| formula | space group | system | method | remark | result |
|---|---|---|---|---|---|
| quartz (SiO2) | No. 154 | carbon–vacancy defect pair (CSi–VO), spin magnetic moments of 0 and 1 μB in charge states -2 and -3, respectively, metastable in charge state -2 | r²SCAN | it has rearranged away from the named sites; an unsure charge correction; one vibration describes it poorly; from an extrapolated curve; such barriers missed their lab check, and real ones can be far lower | Marcus barrier height for electron trapping at the defect with charge -2 0.61 eV |
| bixbyite In2O3 | No. 206 | gallium–vacancy defect pair (GaIn–VIn), first In site 6-coordinate by O, mean 2.19 Å, second In site 6-coordinate by O, mean 2.19 Å, spin-only moments 0 μB (charge -1) and 1 μB (charge -2), charge -1 in a higher-lying local minimum | HSE06 | a lower electronic state was found; one charge is never the lowest (negative U); one vibration describes it poorly; from an extrapolated curve; such barriers missed their lab check, and real ones can be far lower | Marcus barrier height for electron trapping at the defect with charge -1 0.61 eV |
| hexagonal GaN | - | boron–beryllium defect pair (BGa–BeGa), μ_tot(q = 0) = 1 μB, μ_tot(q = -1) = 0 μB | HSE06 | the pair isn't bound at some charges; the carrier changes its orbital on the way; from an extrapolated curve; such barriers missed their lab check, and real ones can be far lower | Marcus barrier height for electron trapping at the defect with charge 0 0.29 eV; classical hole-capture energy barrier from the crossing of the configuration-coordinate curves, initial charge -1 0.02 eV; hole capture barrier from Marcus theory (initial charge state -1) 0.01 eV |
| 4H-SiC | - | oxygen–vacancy defect pair (OC–VC), on a hexagonal C lattice site and a quasi-cubic C lattice site, respectively, total spin moment 1 μB in the +1 charge state and 0 μB in the 0 charge state | r²SCAN | such barriers missed their lab check, and real ones can be far lower | Marcus barrier height for electron trapping at the defect with charge +1 0.34 eV; hole capture barrier from Marcus theory (initial charge state 0) 0.37 eV |
| beta-Si3N4 | - | phosphorus–vacancy defect pair (PSi–VN), N site with Si coordination number 3 and average bond distance 1.74 Å, supercell moment 0 μB for charge 0, 1 μB for charge -1 | DD-r2SCAN | one charge is never the lowest (negative U); such barriers missed their lab check, and real ones can be far lower | Marcus barrier height for electron trapping at the defect with charge 0 0.23 eV |
| baddeleyite-type HfO2 | - | magnesium–vacancy defect pair (MgHf–VO), O site with Hf coordination number 3 and average bond distance 2.08 Å, supercell moment 0 μB for charge +2, 1 μB for charge +1 | HISS | one charge is never the lowest (negative U); the carrier changes its orbital on the way; one vibration describes it poorly; the host also self-traps holes; from an extrapolated curve; such barriers missed their lab check, and real ones can be far lower | hole capture barrier from Marcus theory (initial charge state +1) 0.33 eV |
| ordered Hf0.5Zr0.5O2 | No. 7 | oxygen-site sulfur (SO), on the O sublattice with 2 Hf and 1 Zr neighbours, average bond length 2.11 Å, total magnetization 1 μB for q = +1 and 0 μB for q = 0 | r²SCAN | one charge is never the lowest (negative U); the host also self-traps holes; such barriers missed their lab check, and real ones can be far lower | hole capture barrier from Marcus theory (initial charge state 0) 0.00 eV |
| m-ZrO2 | - | interstitial oxygen (O_{i}), μ_tot(q = -1) = 1 μB, μ_tot(q = -2) = 0 μB | DD-r2SCAN | one charge is never the lowest (negative U); the host also self-traps holes; such barriers missed their lab check, and real ones can be far lower | hole capture barrier from Marcus theory (initial charge state -2) 0.07 eV |
| corundum (Al2O3) | - | oxygen-site nitrogen (NO), μ_tot(q = +4) = 1 μB, μ_tot(q = +3) = 0 μB | r²SCAN | it has rearranged away from the named sites; the same atoms are lower as another defect; an unsure charge correction; one charge would lose its carrier to a band; from an extrapolated curve; such barriers missed their lab check, and real ones can be far lower | hole capture barrier from Marcus theory (initial charge state +3) 0.74 eV |
| InGaZnO4 | P2/m | Al on Zn's site next to a vacancy of Ga, with its cations ordered, net spin 1 μB at charge +1 and 0 μB at charge 0 | r²SCAN | one charge is never the lowest (negative U); the spin is unsure; from an extrapolated curve; such barriers missed their lab check, and real ones can be far lower | Marcus barrier height for electron trapping at the defect with charge +1 0.00 eV; classical hole-capture energy barrier from the crossing of the configuration-coordinate curves, initial charge 0 0.03 eV; hole capture barrier from Marcus theory (initial charge state 0) 0.06 eV |
| anatase TiO2 | - | titanium-site cobalt (CoTi), μ_tot(q = -1) = 4 μB, μ_tot(q = -2) = 3 μB | r²SCAN | a real capture probably passes through an excited state; such barriers missed their lab check, and real ones can be far lower | Marcus barrier height for electron trapping at the defect with charge -1 0.00 eV |
| diamond cubic Si | - | boron–selenium defect pair (BSi–SeSi), μ_tot(q = +1) = 0 μB, μ_tot(q = 0) = 1 μB | HSE06 | such barriers missed their lab check, and real ones can be far lower | Marcus barrier height for electron trapping at the defect with charge +1 0.47 eV |
| zinc-blende InP | - | indium-site bismuth (BiIn), μ_tot(q = +2) = 0 μB, μ_tot(q = +1) = 1 μB | DD-r2SCAN | such barriers missed their lab check, and real ones can be far lower | Marcus barrier height for electron trapping at the defect with charge +2 1.35 eV; classical hole-capture energy barrier from the crossing of the configuration-coordinate curves, initial charge +1 0.01 eV; hole capture barrier from Marcus theory (initial charge state +1) 0.00 eV |
| rhombohedral LaAlO3 | R-3c | Cu on Al's site, net spin 2 μB at charge 0 and 1 μB at charge -1 | HSE06 | such barriers missed their lab check, and real ones can be far lower | Marcus barrier height for electron trapping at the defect with charge 0 1.47 eV; classical hole-capture energy barrier from the crossing of the configuration-coordinate curves, initial charge -1 0.24 eV; hole capture barrier from Marcus theory (initial charge state -1) 0.18 eV |
| wurtzite ZnO | P63mc | P on O's site, net spin 0 μB at charge +7 and 1 μB at charge +6 | HISS | it has rearranged away from the named sites; the same atoms are lower as another defect; an unsure charge correction; one vibration describes it poorly; from an extrapolated curve; such barriers missed their lab check, and real ones can be far lower | Marcus barrier height for electron trapping at the defect with charge +7 0.18 eV; hole capture barrier from Marcus theory (initial charge state +6) 0.02 eV |
| cubic BAs | - | boron-site scandium (ScB), μ_tot(q = +1) = 1 μB, μ_tot(q = 0) = 0 μB | r²SCAN | it has rearranged away from the named sites; other motions may carry the capture; one charge would lose its carrier to a band; from an extrapolated curve; such barriers missed their lab check, and real ones can be far lower | Marcus barrier height for electron trapping at the defect with charge +1 0.98 eV |
| beta-Ga2O3 | No. 12 | zirconium–vacancy defect pair (ZrGa–VGa), Ga sites with 4 O ligands, mean bond length 1.84 Å, and 4 O ligands, mean bond length 1.84 Å, net spin moment 2 μB when the charge is +2 and 1 μB when it is +1 | DD-r2SCAN | the same atoms are lower as another defect; one charge is never the lowest (negative U); the pair isn't bound at some charges; the carrier changes its orbital on the way; one vibration describes it poorly; the host also self-traps holes; such barriers missed their lab check, and real ones can be far lower | hole capture barrier from Marcus theory (initial charge state +1) 0.00 eV |
| hexagonal La2O3 | - | oxygen-site carbon (CO), spin magnetic moments of 1 and 2 μB in charge states +1 and 0, respectively, metastable in charge state 0 | HSE06 | one charge is never the lowest (negative U); the host also self-traps holes; from an extrapolated curve; such barriers missed their lab check, and real ones can be far lower | hole capture barrier from Marcus theory (initial charge state 0) 2.42 eV |
| zinc-blende GaAs | No. 216 | arsenic–vacancy defect pair (AsGa–VGa), μ_tot(q = +1) = 2 μB, μ_tot(q = 0) = 1 μB | HISS | the same atoms are lower as another defect; the spin is unsure; such barriers missed their lab check, and real ones can be far lower | Marcus barrier height for electron trapping at the defect with charge +1 1.49 eV; hole capture barrier from Marcus theory (initial charge state 0) 0.00 eV |
| MgO | Fm-3m | Cu on Mg's site, net spin 2 μB at charge +1 and 1 μB at charge 0 | r²SCAN | such barriers missed their lab check, and real ones can be far lower | hole capture barrier from Marcus theory (initial charge state 0) 0.00 eV |
| zircon-type ZrSiO4 | - | vacant zirconium site (VZr), spin magnetic moments of 0 and 1 μB in charge states 0 and -1, respectively, metastable in charge state -1 | HSE06 | a lower electronic state was found; one charge is never the lowest (negative U); the carrier changes its orbital on the way; such barriers missed their lab check, and real ones can be far lower | Marcus barrier height for electron trapping at the defect with charge 0 0.13 eV; classical hole-capture energy barrier from the crossing of the configuration-coordinate curves, initial charge -1 0.00 eV; hole capture barrier from Marcus theory (initial charge state -1) 0.06 eV |
| wurtzite BeO | P63mc | vacancy of Be, net spin 1 μB at charge -1 and 0 μB at charge -2 | r²SCAN | the carrier changes its orbital on the way; such barriers missed their lab check, and real ones can be far lower | hole capture barrier from Marcus theory (initial charge state -2) 0.52 eV |
| wurtzite AlN | No. 186 | aluminum-site phosphorus (PAl), μ_tot(q = 0) = 0 μB, μ_tot(q = -1) = 1 μB | r²SCAN | one charge is never the lowest (negative U); from an extrapolated curve; such barriers missed their lab check, and real ones can be far lower | Marcus barrier height for electron trapping at the defect with charge 0 0.16 eV; hole capture barrier from Marcus theory (initial charge state -1) 0.90 eV |
| zinc-blende GaP | F-43m | Rh on Ga's site, net spin 3 μB at charge -1 and 2 μB at charge -2 | r²SCAN | such barriers missed their lab check, and real ones can be far lower | Marcus barrier height for electron trapping at the defect with charge -1 0.04 eV |
| 2H-MoS2 | P63/mmc | Ti on Mo's site, net spin 0 μB at charge 0 and 1 μB at charge -1 | HISS | such barriers missed their lab check, and real ones can be far lower | hole capture barrier from Marcus theory (initial charge state -1) 0.06 eV |
| bixbyite Y2O3 | - | yttrium-site antimony (SbY), Y site with O coordination number 6 and average bond distance 2.28 Å, supercell moment 0 μB for charge -2, 1 μB for charge -3 | DD-r2SCAN | a lower electronic state was found; it has rearranged away from the named sites; one charge is never the lowest (negative U); one vibration describes it poorly; from an extrapolated curve; such barriers missed their lab check, and real ones can be far lower | Marcus barrier height for electron trapping at the defect with charge -2 0.21 eV |
| diamond-cubic Ge | No. 227 | arsenic–carbon defect pair (AsGe–CGe), μ_tot(q = 0) = 1 μB, μ_tot(q = -1) = 0 μB | DD-r2SCAN | the pair isn't bound at some charges; such barriers missed their lab check, and real ones can be far lower | Marcus barrier height for electron trapping at the defect with charge 0 0.00 eV; hole capture barrier from Marcus theory (initial charge state -1) 0.43 eV |
| zinc-blende GaSb | No. 216 | vacant antimony site (VSb), μ_tot(q = +1) = 0 μB, μ_tot(q = 0) = 1 μB | DD-r2SCAN | one charge is never the lowest (negative U); the carrier changes its orbital on the way; one vibration describes it poorly; such barriers missed their lab check, and real ones can be far lower | Marcus barrier height for electron trapping at the defect with charge +1 0.00 eV; classical hole-capture energy barrier from the crossing of the configuration-coordinate curves, initial charge 0 0.00 eV; hole capture barrier from Marcus theory (initial charge state 0) 0.00 eV |
| Si2N2O | No. 36 | silicon-site cobalt (CoSi), μ_tot(q = +1) = 6 μB, μ_tot(q = 0) = 5 μB | DD-r2SCAN | such barriers missed their lab check, and real ones can be far lower | hole capture barrier from Marcus theory (initial charge state 0) 0.03 eV |
| HfSiO4 | I41/amd | Mn on Hf's site, net spin 4 μB at charge -1 and 5 μB at charge -2 | r²SCAN | such barriers missed their lab check, and real ones can be far lower | Marcus barrier height for electron trapping at the defect with charge -1 1.13 eV; classical hole-capture energy barrier from the crossing of the configuration-coordinate curves, initial charge -2 0.83 eV; hole capture barrier from Marcus theory (initial charge state -2) 0.41 eV |
| cubic BN | - | interstitial boron (B_{i}), spin magnetic moments of 0 and 1 μB in charge states +1 and 0, respectively, metastable in charge state 0 | DD-r2SCAN | other motions may carry the capture; such barriers missed their lab check, and real ones can be far lower | Marcus barrier height for electron trapping at the defect with charge +1 0.36 eV |